gaseous In(acac)3, name: tris(acetylacetonato)indium by binary-encounter-Bethe (BEB) theory on Hartree-Fock orbitals with an ωB97M-V threshold (remark: not checked against measurements) -> kiz (Maxwellian, Te = 2 eV) 1.3e-15 m³/s, kiz (Maxwellian, Te = 3 eV) 8.7e-15 m³/s, kiz (Maxwellian, Te = 5 eV) 5.3e-14 m³/s, kiz (Maxwellian, Te = 10 eV) 2.8e-13 m³/s